r2SCAN meta-GGA run on CsTiICl₂ (space group P4/mmm) finished: theoretical E_gap = 0.00 eV
DFT-LDA run on Cu₂TiP₂Cl₂ (space group Fmm2), on the lattice of Cu2SiP2Cl2 (remark: doubtful: the gap is so narrow that the bands may be crossed or inverted) finished: theoretical E_gap = 0.14 eV
HSE06 hybrid DFT run on H₂ZnO₂, two-dimensional crystal finished: theoretical E_gap = 3.89 eV
DFT (PBEsol) run on Li3Te4SbO12 (space group P1) finished: theoretical E_gap = 2.38 eV